Simulation summary

Q: What does r2SCAN+rVV10 give for the added Al atom (originally bonded to 5 F) carrying 2 hfac (the surface has 2 F fewer) on α-AlF3(01-12) with one extra AlF3 formula unit (surface area of 1.92 nm² per cell) (remark: crowded by its periodic images)?
A: The Bader charge on Al is 2.63 e, the Σq_Bader over the ligands is -1.71 e, the outward atomic displacement of Al is 0.58 angstrom, the shortest Al-surface bond distance, d_min is 1.75 angstrom and the number of surface bonds retained by the Al atom is 2.

Q: What does r2SCAN+rVV10 give for a top Al atom (originally bonded to 3 O) carrying 3 hfac (the surface has 3 H on its O atoms) on clean α-Al2O3(0001) surface (surface area of 1.37 nm² per cell) (remark: a state may be metastable; crowded by its periodic images)?
A: The Bader charge on Al is 2.62 e, the Σq_Bader over the ligands is -2.79 e, the outward atomic displacement of Al is 1.17 angstrom, the shortest Al-surface bond distance, d_min is 1.87 angstrom and the number of surface bonds retained by the Al atom is 3.

Q: What does LAK give for Al_Ti in the TiN(001)–m-HfO2(010)–TiN(001) capacitor stack with 3.7 surplus O per nm² (electrode surface layer at interface 1, local coordination 5×N + 1×O, areal concentration 9.4×10¹³ cm⁻²) (remark: one site in one model)?
A: The net Bader charge of the Al atom is 2.55 e.

Q: What does r2SCAN+rVV10 give for a top Al atom (originally bonded to 4 F and 2 O) carrying 1 HCOO (the surface has 1 F fewer) on a-AlOF (rebuilt surface structure, A_cell = 1.39 nm²) (remark: one site of one small amorphous model)?
A: The Bader charge on Al is 2.63 e, the Σq_Bader over the ligands is -0.85 e, the outward atomic displacement of Al is -0.02 angstrom, the shortest Al-surface bond distance, d_min is 1.78 angstrom and the number of surface bonds retained by the Al atom is 5.